Simulation summary

Q: What does r²SCAN+rVV10 give for initially adsorbate-free Si(111)-(2×2) with adatoms and rest atoms, bearing 2.0 adsorbed HCl per nm² (cell area 1.53 nm²) (remark: a rebuilt layer, which a real surface needn't reach; from a provisional projection)?
A: The initial-state average ICOHP of the back bonds to Si left unbroken, for surface Si that gains 1 added Cl neighbours is -4.07 eV and the ⟨ICOHP⟩ of intact Si–Si backbonds, after modification, surface Si with 1 added Cl is -3.98 eV.